Calculated properties

Crystal	Symmetry	System	Method	Remark	Result
Mo2WNb2(1 0 0) slab	C2/m	13.0 Å thin film	revPBE	doubtful: it includes the strain energy of another functional's geometry	surface energy 2.53 J/m²
MoW2GeSi5(0 1 0) slab	Cm	9.1 Å thin film	r2SCAN	-	density of states within about 0.2 eV of the Fermi level 0.482 states/eV per atom
YLuN2	P4/mmm	(110) surface, 7.1 Å film	LDA	-	ionization energy 3.45 eV
Ti2CO2(1 0 0) slab	I-4m2	9.8 Å thin film	PBE	-	ionization energy 4.34 eV
Mg4S3Te	Pm	-	PBE+D3	-	formation energy -1.34 eV per atom
SnSeS	Imma	-	PET-MAD-S 1.6 (machine-learned potential)	-	formation energy -0.46 eV per atom
GaInTe2	P63mc	-	r²SCAN+D3(BJ)-ATM	-	electron effective mass 0.28 electron masses
β-PtI2	P21/c	(010) surface, 17.0 Å film	HSE06	-	computed band gap 1.13 eV
InAl4N5	R-3m	neutral N interstitial, 40-atom cell	PBEsol	-	net spin moment of the cell 1 μB; largest spin moment on one atom 0.214 μB
AlLiS2	R3m	-	PBE	-	lattice constant a 3.796 Å; lattice constant c 19.48 Å; density 2.008 g/cm³; mean distance to the nearest neighbour 2.247 Å; mean distance from S to its 4 nearest neighbours 2.365 Å
Si3Sn2Ge	Cm	-	PBEsol	-	energy of mixing from SiGe and SiSn in the Cm structure 3.875 meV/atom
PbSnBa2O6	-	(100) surface slab, with a thickness of about 9 Å	PBEsol+D3(BJ)	-	electron affinity 5.46 eV
TiPdSi2	P21/m	-	LDA	-	density of states within about 0.2 eV of the Fermi level 0.348 states/eV per atom
Hf3S4Se2	C2/m	sheet, 1 layer	PBE+D3(BJ)	-	formation energy -1.48 eV per atom
Mo2Nb(10-10) slab	P-3m1	10.5 Å thin film	PBEsol	doubtful: the cells may differ in a second way, such as a distortion that only some of them made, so their differences needn't come from the stated change	density of states within about 0.2 eV of the Fermi level 1.046 states/eV per atom
Janus PtSSe	-	-	PBE+D3(BJ)	doubtful	density of states within about 0.2 eV of the Fermi level 0.151 states/eV per atom
In4PAs2Sb	R3m	neutral P vacancy, 32-atom cell	PBEsol	-	mean outward shift of the defect site's first shell of neighbours -0.244 Å; largest shift of a host atom 0.828 Å
hexagonal GaTe	P63/mmc	two-dimensional (2D) nanosheet, 1-layer slab	PBE+D3+SOC	-	electron affinity 3.79 eV
Sn2SSe3	P-3m1	Nb substituting for Sn (next to 6 Se), 25% Nb	HSE03	-	computed gap between filled and empty levels 0.000 eV
CaAl2PbSi	P3m1	(11-20) surface, 8.7 Å film	PBE	-	mean distance to the nearest neighbour 2.666 Å; distance between the film's outermost nuclei 7.851 Å; shortest distance between two atoms 2.449 Å
Sr2TiSnO6	I4/m	(100) surface, 5.7 Å film	WC	-	electron affinity 2.21 eV
ZrTiPt2Si2	Pmn21	(100) surface, 5.8 Å film	PBE	-	surface energy 2.18 J/m²
Cd5SeTe4	R3m	-	bond-order (force field)	-	volume 32.7 Å³ per atom
Ge2STe(0 1 0) slab	Cm	8.0 Å thin film	PBE0@PBE	-	electron affinity 3.53 eV